* gaseous MnCl(CO), name: carbonylchloromanganese: B2GP-PLYP-D3(BJ)//ωB97X-D3(BJ) (remark: not checked against measurements; spin-contaminated) vertical ionization energy 7.35 eV, adiabatic ionization energy 6.83 eV, vertical electron affinity 1.03 eV
* gaseous SnMe2F2, name: difluorodimethyltin: CCSD(T)//ωB97X-D3(BJ) (remark: not checked against measurements) vertical ionization energy 11.07 eV, adiabatic ionization energy 10.23 eV, adiabatic electron affinity 0.52 eV, anion vertical detachment energy 2.48 eV
* gaseous Ge(iPr)Cl3, name: trichloro(isopropyl)germane: r2SCAN-D4//ωB97X-D3(BJ) (remark: not checked against measurements) vertical ionization energy 10.12 eV, adiabatic ionization energy 9.42 eV, adiabatic electron affinity 1.38 eV, anion vertical detachment energy 2.98 eV
* gaseous Ir(MeCp)2, name: bis(methylcyclopentadienyl)iridium: PBE0-D3(BJ)//ωB97X-D3(BJ) (remark: not checked against measurements) vertical ionization energy 4.39 eV, adiabatic ionization energy 3.80 eV, adiabatic electron affinity 0.37 eV, anion vertical detachment energy 1.23 eV
* gaseous PtCl(CO)2, name: dicarbonylchloroplatinum: B2GP-PLYP-D3(BJ)//ωB97X-D3(BJ) (remark: not checked against measurements) vertical ionization energy 8.74 eV, adiabatic ionization energy 8.44 eV, vertical electron affinity 2.47 eV, adiabatic electron affinity 3.29 eV, anion vertical detachment energy 4.11 eV
* gaseous B(NH3), name: ammineboron: CCSD(T)//ωB97X-D3(BJ) (remark: not checked against measurements; the neutral has a lower form) vertical ionization energy 5.86 eV, adiabatic ionization energy 5.80 eV, adiabatic electron affinity (the anion is in loosely held pieces) 3.66 eV
* gaseous AsMe2(iPr), name: isopropyldimethylarsine: B2GP-PLYP-D3(BJ)//ωB97X-D3(BJ) vertical ionization energy 8.37 eV, adiabatic ionization energy 7.73 eV
* gaseous TiCl2(OH), name: dichloro(hydroxo)titanium: B2GP-PLYP-D3(BJ)//ωB97X-D3(BJ) (remark: not checked against measurements) vertical ionization energy 8.59 eV, adiabatic ionization energy 8.36 eV, vertical electron affinity 0.91 eV
* gaseous CoClBr, name: bromochlorocobalt: r2SCAN-D4//ωB97X-D3(BJ) (remark: not checked against measurements) vertical ionization energy 9.77 eV, adiabatic ionization energy 9.73 eV, vertical electron affinity 2.55 eV, adiabatic electron affinity 2.57 eV, anion vertical detachment energy 2.73 eV
* gaseous Si(OH)3(OMe), name: trihydroxy(methoxy)silane: PBE0-D3(BJ)//ωB97X-D3(BJ) (remark: not checked against measurements) vertical ionization energy 10.64 eV, adiabatic ionization energy 9.73 eV
* gaseous LaEtCl2, name: dichloro(ethyl)lanthanum: ωB97M-V//ωB97X-D3(BJ) (remark: not checked against measurements) vertical ionization energy 8.63 eV, adiabatic ionization energy 7.61 eV, vertical electron affinity 0.69 eV, adiabatic electron affinity 0.88 eV, anion vertical detachment energy 1.08 eV
* gaseous PEt2, name: diethylphosphorus: PBE0-D3(BJ)//ωB97X-D3(BJ) (remark: not checked against measurements) vertical ionization energy 7.98 eV, adiabatic ionization energy 7.38 eV, vertical electron affinity 0.49 eV, adiabatic electron affinity 0.65 eV, anion vertical detachment energy 0.71 eV